HSE06+D3 gives Sb2SnTe3Se2 (P1, #1) a density of 5.039 g/cm³, a mean distance to the nearest neighbour of 2.665 Å, a lattice constant a of 6.978 Å, a lattice constant b of 6.908 Å, a lattice constant c of 7.310 Å and a mean distance from Se to its 2 nearest neighbours of 2.572 Å. r2SCAN+D3(BJ) gives I substituting for S (site 2 of 6) in NbW3S6Te2 (P3m1) (1 in 18) a substitution energy of 1.36 eV. r2SCAN predicts that Hf2Ir2Co2ZnIn (P-4m2) (remark: doubtful: it includes the strain energy of another functional's geometry) has an energy of mixing from HfIrCoIn and HfIrCoZn in the F-43m structure of 2.778 meV/atom. r2SCAN predicts that La6InGe2 (P-62m, #189) has a lattice constant a of 8.398 Å, a lattice constant c of 4.565 Å, a density of 6.513 g/cm³, a mean distance to the nearest neighbour of 3.167 Å and a mean distance from Ge to its 9 nearest neighbours of 3.269 Å. PBEsol predicts that ordered Mg0.5Hg0.25Zn0.25S (R3m, #160) (remark: doubtful) has a static permittivity of 9.9. v2-sregTM predicts that an isolated sheet of IrSnSe4 (C2/m, #12) (2-layer-thick film) has a density of states within about 0.2 eV of the Fermi level of 0.643 states/eV per atom. r2SCAN predicts that Si incorporated on the Ga sublattice in Mn2CoGa (F-43m, #216) (on 1 of 8 sublattice sites) has a lattice constant a of 5.888 Å, a mean distance from the doped site to its 8 nearest neighbours of 2.504 Å and a change in volume per atom of -0.221 %. r2SCAN gives Cs2CoSe2F (P-3m1, #164) (remark: doubtful) a hole mass (harmonic mean over directions) of 1.366 m_e. DD-r2SCANH gives a neutral Mn-on-Zn antisite (6-fold site) in MnZn2WO6 (R3) (40-atom cell) (remark: not the ground state) a theoretical widest gap near the Fermi level of 3.040 eV, a theoretical gap between filled and empty levels of 3.040 eV, a net spin moment of the cell of 25 μB and a largest spin moment on one atom of 4.373 μB. HSEsol gives N incorporated on the O sublattice (site 1 of 4) in CuZnP2O7 (C2, #5) (on 1 of 28 sublattice sites) a theoretical gap between filled and empty levels of 1.941 eV, a net spin moment of the cell of 5 μB and a largest spin moment on one atom of 0.811 μB. r2SCAN predicts that Zr2N2Te (P-3m1, #164) has a lattice constant a of 3.697 Å and a lattice constant c of 7.091 Å. rSCAN predicts that ordered Li2BeSn0.75Ge0.25 (P-43m, #215) (remark: doubtful: the gap is so narrow that the bands may be crossed or inverted) has a theoretical band gap of 0.12 eV. r2SCAN gives ordered In0.4Ga0.6As0.8Sb0.2 (I-4m2, #119) (remark: doubtful: the gap is so narrow that the bands may be crossed or inverted) a theoretical band gap of 0.10 eV. PBEsol gives the (001) surface of TiSiO4 (P21/c) (9.5 Å film) a theoretical band gap of 2.05 eV. r2SCAN predicts that ScZrS (P4/nmm, #129) has a lattice constant a of 3.632 Å, a lattice constant c of 9.207 Å, a density of 4.601 g/cm³, a mean distance to the nearest neighbour of 2.579 Å and a shortest distance between two atoms of 2.577 Å. AK13 predicts that scheelite-type YVO4 has a theoretical widest gap near the Fermi level of 3.073 eV and a theoretical gap between filled and empty levels of 3.073 eV. In experiments on YVO4 (I41/amd), the band gap is 3.7 eV (host lattice of activated phosphor). v2-sregTM predicts that a neutral S-on-Ti antisite (next to 6 S) in Ti2Pt3S5Se5 (P3m1) (45-atom cell) has a density of states within about 0.4 eV of the Fermi level of 0.233 states/eV per atom. HSE06 predicts that Rb2GeClI2Br (Immm, #71) has a hole mass (harmonic mean over directions) of 0.234 m_e. PBEsol predicts that LaTiGe (P4/nmm, #129) has a volume of 22.3 Å³/atom. SG4 gives ZnAc2O4 (I4/mmm) a volume of 14.6 Å³/atom. LDA predicts that ScURe4 (P6_3mc, #186) has a density of states within about 0.4 eV of the Fermi level of 1.679 states/eV per atom, a spin polarisation near the Fermi level of 16.89 % and a largest spin moment on one atom of 0.788 μB. PBEsol predicts that the (10-11) surface of Sc4Ir2Pt (R-3m, #166) (3.8 Å thick film) has a density of states within about 0.2 eV of the Fermi level of 0.808 states/eV per atom. r2SCAN gives the (010) surface of ordered GeSe0.5Te0.5 (Cm, #8) (10.1 Å thick film) a theoretical band gap of 0.93 eV. r2SCAN predicts that neutral antisite vanadium on the Zr sublattice in ZrV4W (F-43m, #216) (calculated in a cell of 24 atoms) has a mean outward shift of the defect site's first shell of neighbours of -0.054 Å and a largest shift of a host atom of 0.061 Å.